Simulation summary

* Cs$_3$O$_4$Re (100) surface in I$\bar{4}$2m, 13.4 Å film: HSE06 conduction band minimum below the vacuum level 1.44 eV
* MgRb$_2$Se$_4$Zn$_2$ (010) surface in C2/m, 8.0 Å film: r²SCAN conduction band minimum below the vacuum level 2.66 eV
* W2S2SeTe in Cm, sheet, 1 layer: LDA (remark: doubtful) conduction band minimum below the vacuum level 4.19 eV
* ClHNiO (010) surface in R3m, 9.7 Å film: HISS conduction band minimum below the vacuum level 3.15 eV